Computed values

We ran HSE06 hybrid DFT on oxygen vacancy in amorphous mixed In–Hf oxide, metal ratio In:Hf = 5:1 (n = 20 electron-trap sites, E_F = E_CBM) (remark: a learned potential made the glass; not checked against measurements) and found that its fraction of sites with thermodynamically stable charge state +2 is 85 % and its fraction of sites with thermodynamically stable charge state 0 is 15 %.
When oxygen vacancy in amorphous mixed In–Sn oxide, metal ratio In:Sn = 9:1 (n = 17 electron-trap sites, E_F = E_CBM) is calculated with HSE06 (relaxed in HSE06) (remark: a learned potential made the glass; not checked against measurements), the fraction of sites with thermodynamically stable charge state +2 is 100 %.